DFT results

According to mBEEF, an isolated sheet of SnPt2Se6 (space group #162) (2-layer stack) has a CBM effective mass of 1.41 m0.
According to r2SCAN+D3(BJ)+SOC, FrScSe2 (space group #194) has a CBM effective mass of 0.58 m0.
According to SCAN+rVV10, Mo4S5Se2Te (space group #6) (remark: doubtful) has a CBM effective mass of 0.62 m0.
At the rVV10 level, an isolated sheet of TiSnPtS6 (space group #146) (4-layer stack) shows a CBM effective mass of 1.03 m0.
At the HSE06 level, Cu4C4N4TeSeS2 (space group #8) shows a CBM effective mass of 0.52 m0.
At the rev-vdW-DF2 level, an isolated sheet of Pt3SeS5 (space group #8) (2-layer stack) (remark: doubtful) shows a CBM effective mass of 0.36 m0.
At the r2SCAN+D3(BJ) level, HfZr3Sn2S4Se8 (space group Cm) (remark: doubtful) shows a CBM effective mass of 0.47 m0.
According to HSE06, an isolated sheet of CoTeMoO6 (space group #18) (1L) (remark: not the ground state) has a CBM effective mass of 0.97 m0.
At the LDA level, BeZn2SeTe2 (space group P3m1) shows a CBM effective mass of 0.10 m0.
According to r2SCAN, YCuHf2N4 (space group #63) has a CBM effective mass of 0.55 m0.
According to PBEsol+SOC, Mn2HfWO8 (space group #65) (remark: not the ground state; doubtful: the gap is so narrow that the bands may be inverted) has a CBM effective mass of 1.55 m0.
According to r2SCAN, Rb2Hg3Sn2S8 (space group #2) has a CBM effective mass of 0.32 m0.
At the HSE06 level, Hf4PdPtNi2Si4 (space group #6) shows a CBM effective mass of 0.66 m0.
At the MS-B86bl level, In2Al3GaTe5Se (space group #8) shows a CBM effective mass of 0.29 m0.
At the r2SCAN level, SnGeS3 (space group #14) shows a CBM effective mass of 1.07 m0.
According to LDA+SOC, a sheet of SiSe2 (space group P-4m2) (3 layers) has a CBM effective mass of 0.21 m0.
At the PBEsol level, BaPtO3 (space group #12) shows a CBM effective mass of 0.97 m0.
According to r2SCAN+D3(BJ), Au2N4TeSe (space group #1) has a CBM effective mass of 0.79 m0.
At the PBEsol level, Mg4Zn4TeSSe6 (space group #8) shows a CBM effective mass of 0.14 m0.
At the HSE06 level, InGa3P3Sb (space group Pm) shows a CBM effective mass of 0.10 m0.
According to TASK, HfS3 (space group #11) has a CBM effective mass of 0.66 m0.
According to r2SCAN+D3(BJ), an isolated sheet of Re2SSeTe2 (space group #2) (1L) (remark: doubtful) has a CBM effective mass of 3.04 m0.
At the r2SCAN level, RbSe3 (space group P-1) shows a CBM effective mass of 1.12 m0.
At the MS1 level, Fr2ScAgCl6 (space group #225) shows a CBM effective mass of 0.60 m0.
At the PBEsol level, In4AlP4As (space group #119) shows a CBM effective mass of 0.07 m0.
At the HSE06+D3 level, ordered Hf0.25Zr0.75Se2 (space group #166) shows a CBM effective mass of 0.41 m0.
At the PBEsol level, Sr4Nb3SbO14 (space group #8) shows a CBM effective mass of 1.33 m0.
According to LDA, YNbO4 (space group P2/c) has a CBM effective mass of 1.84 m0.
According to HLE17, an isolated sheet of BiSeBr (space group #156) (2-layer stack) has a CBM effective mass of 0.33 m0.
At the rVV10 level, ZrS2I2 (space group #12) shows a CBM effective mass of 1.32 m0.
At the r2SCAN level, ordered RuAl0.5Ga1.5 (space group #5) (remark: doubtful: the gap is so narrow that the bands may be inverted) shows a CBM effective mass of 1.95 m0.
According to r2SCAN, Li2AgVS3Se (space group Cm) (remark: doubtful) has a CBM effective mass of 2.75 m0.